Simulation summary

compound; space group; system; method; remark; result; experiment
WTiC; Pna21; +1.5% biaxial strain in the (001) plane; PBE; -; "unit cell dimension a 5.337 angstrom; lattice parameter b 6.126 angstrom; c 4.721 angstrom; ρ_calc 10.49 g cm⁻³; average nearest-neighbour interatomic distance 2.122 angstrom; d_min(W–first shell) 2.118 angstrom"; -
Al₅In₂; C2/m; ε_biax = +1% in the (100) plane, all other strains zero; LDA; -; "average nearest-neighbour interatomic distance 2.782 angstrom; d_min(Al–first shell) 2.720 angstrom; longest Al–X distance (X = first-shell neighbor) 3.236 angstrom"; -
BiVMnSb; P3m1; 2 GPa; PBEsol; -; mean atomic volume 19.8 Å^3/atom; -
AlBNP; P6̄m2; -; PBEsol0; -; calculated lowest direct bandgap 1.346 eV; -
ReWS₂Se₂; -; sheet; r²SCAN+D3(BJ)-ATM+SOC; doubtful: it includes the strain energy of another functional's geometry; enthalpy of formation -0.46 eV per atom; -
Ga₃PAs₂; P3m1; +1% biaxial strain parallel to (0001); PET-MAD-S 1.6 (machine-learned potential); without LO-TO splitting; highest-frequency Γ mode without LO–TO splitting 346 cm^-1; -
bcc sodium; -; -; PBEsol; -; bulk modulus 8 GPa; bulk modulus 7 GPa
LuKTe2; I4/mcm; -; SevenNet-0 (machine-learned potential); -; "elastic constant C44 3.77 GPa; polycrystalline Poisson's ratio ν (Hill average) 0.310; longitudinal sound speed in the polycrystalline material 2.097 km s⁻¹; polycrystalline transverse sound velocity 1.101 km s⁻¹; elastic-constant Debye temperature TD 109.5 K"; -